| Crystal | Symmetry | System | Theory | Result |
|---|---|---|---|---|
| Ti$_{2}$V$_{13}$W$_{12}$ | Cm | long dopant–dopant distance | HISS | near-Fermi-level density of states (DOS, window half-width ≈ 0.4 eV) 0.834 states/eV per atom |
| CsNiC$_{2}$N$_{2}$Cl | I4/mmm | point defect V$_{Cs}$ (q = 0), cell size N$_{atoms}$ = 28 | PBEsol+DMFT | largest long-lived d-shell local moment in the paramagnetic state 1.652 Bohr magnetons; largest instantaneous d-shell moment m$_{inst}$ 1.779 Bohr magnetons |